Simulation summary

We ran spin-polarised G0W0 from HSE06 (with r2SCAN+U's spin-orbit coupling added) on monoclinic Cu2LaO4 [C2/c] (start: HSE06) and found that its band gap by G0W0 from HSE06 with spin-orbit coupling is 2.16 eV, its splitting of the conduction edge between the spins by G0W0 from HSE06 with spin-orbit coupling is 0.05 eV and its margin from the conduction edge up to the lowest empty d level by G0W0 from HSE06 with spin-orbit coupling is 0.00 eV.
We ran spin-polarised G0W0 from HSE06 (with r2SCAN+U's spin-orbit coupling added) on rhombohedral VMg6O7 [R-3] (start: HSE06) and found that its band gap by G0W0 from HSE06 with spin-orbit coupling is 4.50 eV, its splitting of the conduction edge between the spins by G0W0 from HSE06 with spin-orbit coupling is 0.00 eV and its margin from the conduction edge up to the lowest empty d level by G0W0 from HSE06 with spin-orbit coupling is 1.98 eV.